{"formula": "PuNi3-type GdCo₃", "xc": "DFT-r2SCAN", "mean atoms-in-molecules (AIM) basin volume for Gd [Å3]": 16.5, "mean atoms-in-molecules (AIM) basin volume for Co [Å3]": 14.3}
{"formula": "Ag5 Ba2 Zn5", "sg": "Pmmm", "xc": "DFT-r2SCAN", "mean atoms-in-molecules (AIM) basin volume for Ba [Å3]": 26.4, "mean atoms-in-molecules (AIM) basin volume for Ag [Å3]": 21.8, "mean atoms-in-molecules (AIM) basin volume for Zn [Å3]": 18.8}
{"formula": "Br3 Hg1 I1", "sg": "C2/m", "xc": "r²SCAN+rVV10", "mean atoms-in-molecules (AIM) basin volume for Hg [Å3]": 27.4, "mean atoms-in-molecules (AIM) basin volume for I [Å3]": 40.3, "mean atoms-in-molecules (AIM) basin volume for Br [Å3]": 37.3}
{"formula": "Cu2 Mn2 Sb4 Sr3", "sg": "P3̄m1", "xc": "r²SCAN+rVV10", "mean atoms-in-molecules (AIM) basin volume for Sr [Å3]": 19.9, "mean atoms-in-molecules (AIM) basin volume for Mn [Å3]": 17.0, "mean atoms-in-molecules (AIM) basin volume for Cu [Å3]": 20.1, "mean atoms-in-molecules (AIM) basin volume for Sb [Å3]": 39.6}
{"formula": "Ag1 Al1 Cs1 F6", "sg": "Pnma", "xc": "DFT-r2SCAN", "mean atoms-in-molecules (AIM) basin volume for Cs [Å3]": 35.1, "mean atoms-in-molecules (AIM) basin volume for Ag [Å3]": 14.6, "mean atoms-in-molecules (AIM) basin volume for Al [Å3]": 3.0, "mean atoms-in-molecules (AIM) basin volume for F [Å3]": 14.1}
{"formula": "Cr1 Cu2 Rb2 S4", "sg": "P4₂/mcm", "xc": "DFT-r2SCAN", "mean atoms-in-molecules (AIM) basin volume for Rb [Å3]": 26.4, "mean atoms-in-molecules (AIM) basin volume for Cu [Å3]": 13.9, "mean atoms-in-molecules (AIM) basin volume for Cr [Å3]": 10.1, "mean atoms-in-molecules (AIM) basin volume for S [Å3]": 28.6}
{"formula": "Rb2IClF6", "sg": "P1", "xc": "DFT-r2SCAN", "mean atoms-in-molecules (AIM) basin volume for Rb [Å3]": 27.5, "mean atoms-in-molecules (AIM) basin volume for I [Å3]": 12.3, "mean atoms-in-molecules (AIM) basin volume for Cl [Å3]": 35.4, "mean atoms-in-molecules (AIM) basin volume for F [Å3]": 15.5}
{"formula": "ScPd2Cd", "sg": "Fm-3m", "xc": "DFT-r2SCAN", "mean atoms-in-molecules (AIM) basin volume for Sc [Å3]": 10.6, "mean atoms-in-molecules (AIM) basin volume for Pd [Å3]": 20.7, "mean atoms-in-molecules (AIM) basin volume for Cd [Å3]": 17.0}
{"formula": "B1 Ba1 Ge1 Ir2", "sg": "I4mm", "xc": "DFT-r2SCAN", "mean atoms-in-molecules (AIM) basin volume for Ba [Å3]": 25.9, "mean atoms-in-molecules (AIM) basin volume for Ir [Å3]": 20.6, "mean atoms-in-molecules (AIM) basin volume for Ge [Å3]": 19.9, "mean atoms-in-molecules (AIM) basin volume for B [Å3]": 10.6}
{"formula": "Ac2H5", "sg": "I41/amd", "xc": "DFT-r2SCAN", "mean atoms-in-molecules (AIM) basin volume for Ac [Å3]": 25.4, "mean atoms-in-molecules (AIM) basin volume for H [Å3]": 10.0}
{"formula": "Ca2 P3 Pt7 Zn1", "sg": "I4̄m2", "xc": "DFT-r2SCAN", "mean atoms-in-molecules (AIM) basin volume for Ca [Å3]": 12.1, "mean atoms-in-molecules (AIM) basin volume for Pt [Å3]": 19.7, "mean atoms-in-molecules (AIM) basin volume for Zn [Å3]": 10.5, "mean atoms-in-molecules (AIM) basin volume for P [Å3]": 14.6}
{"formula": "La3 Nb8 O24", "sg": "C2/m", "xc": "DFT-r2SCAN", "mean atoms-in-molecules (AIM) basin volume for La [Å3]": 16.9, "mean atoms-in-molecules (AIM) basin volume for Nb [Å3]": 9.2, "mean atoms-in-molecules (AIM) basin volume for O [Å3]": 14.6}